r2SCAN gives a metal with a share of the trapped electrons at an O vacancy holding one H (charge -1; with two electrons trapped on metals) in low-density amorphous InGaZnO4 (5.24 g/cm³) (remark: such values missed their lab check, which had only other elements; a learned potential made the glass; some sites may ionize in a larger cell; some sites include a lasting rearrangement of the glass; most sites are probably less stable than at charge +1) a mean abs(C_Q) of ¹¹⁵In over 28 sites where the atom is In of 294 MHz, a lower end of the range of ¹¹⁵In C_Q magnitudes at 28 indium sites of 132 MHz, a highest absolute value of C_Q(¹¹⁵In) across 28 sites occupied by indium of 542 MHz, a 1σ spread in the magnitude of C_Q(¹¹⁵In) across 28 In sites of 95 MHz and an absolute value of C_Q(¹¹⁵In), averaged over the 12 sites with 4-fold oxygen coordination of 312 MHz.